| formula | symmetry | functional | result |
|---|---|---|---|
| Sr2Ag3In2 | Cmcm | r2SCAN | plasma frequency 3.54 eV; rms Fermi velocity 5.60 ×10⁵ m/s; resistivity times mean free path 24.5 ×10⁻¹⁶ Ω m²; lowest plasma frequency 2.83 eV; highest plasma frequency 3.92 eV; resistivity times mean free path along best axis 20.9 ×10⁻¹⁶ Ω m² |
| yttrium copper antimonide Y2CuSb4 | P-4m2, no. 115 | r2SCAN+rVV10 | elastic constant (C11) 135 GPa; elastic constant (C12) 65.4 GPa; elastic constant (C13) 42.8 GPa; elastic constant (C33) 109 GPa; elastic constant (C44) 32.1 GPa; elastic constant (C66) 57.2 GPa |
| (H3O)Br·H2O | P21/c, no. 14 | r2SCAN+rVV10 | bulk modulus 17 GPa |
| cesium strontium vanadium sulfide CsSrVS4 | P21/m, no. 11 | r2SCAN+rVV10 | quadrupole coupling size (Sr) 31.4 MHz; highest NQR line (Sr) 4.98 MHz; field gradient Vzz (V) -1.55 ×10²¹ V/m²; field gradient's asymmetry (V) 0.02; quadrupole coupling size (V) 1.95 MHz; highest NQR line (V) 0.417 MHz |